Computed values

zirconium titanium tin selenide (ZrTi2SnSe8) [C2/m], nanosheet, 2 layers by r2SCAN+D3(BJ) -> cleavage energy 0.38 J/m²
intermetallic BaPdZnAl(11-20) [R3m], 4.4 Å film by GGA-PBEsol -> N(E) within ~0.2 eV of EF 0.792 states/eV per atom
In3Ga4P6As [Cm] by r²SCAN -> a-axis length 17.54 Å, lattice parameter b 4.005 Å, c lattice constant 9.837 Å
Cd2Zn5S6Se [R3m], neutral S vacancy (site 1 of 6), 42-atom cell by r²SCAN -> mean radial displacement of the defect's first coordination shell (positive outward) -0.204 Å, greatest distance moved by any host atom 0.603 Å
Au4GeSb3 [Pm-3m] by vdW-DF-C09 (remark: doubtful: it includes the strain energy of another functional's geometry) -> ΔEf 0.16 eV per atom
Ag2HgSiS4 [Pmn21], Ga substituting for Hg, 1 in 4 by r²SCAN -> average distance from the impurity site to the 4 nearest atoms 2.295 Å, volume change per atom -1.777 %
In4Ga2Te3Se3 [Cm], Sb at the Te position (Sb(Te)) (next to 2 Ga and 1 In), 1 in 9 by LDA (remark: doubtful: it includes the strain energy of another functional's geometry) -> substitutional energy 1.14 eV
ordered ZnS0.625Te0.375 [Cm], neutral antisite Te on the S sublattice (Te(S)) (site 2 of 5), 32-atom cell, from the pure elements by r²SCAN -> energy of formation 1.13 eV
intermetallic Hf3ZrIn3(0001) [P6_3/m], 5.0 Å film by HISS -> N(E) within ~0.2 eV of EF 0.816 states/eV per atom
Sr3Ni3Ga4 [R3m], neutral O interstitial, 30-atom cell by SCAN+rVV10 (remark: doubtful: the average over energy may be far from the value at the Fermi level itself, and can even change the other way) -> N(E) within ~0.4 eV of EF 0.456 states/eV per atom
mercuric selenide (HgSe) [Pnma] by mTASK -> average electron effective mass 0.29 m0 [measured: HgSe (F-43m): electron mass 0.03 m_e (density-of-states)]
intermetallic Ir2Ni10Cu3Au [Pmmm] by GGA-PBEsol (remark: doubtful) -> electron spin polarization in an energy window around EF -14.56 %, maximum local spin moment 0.208 μ_B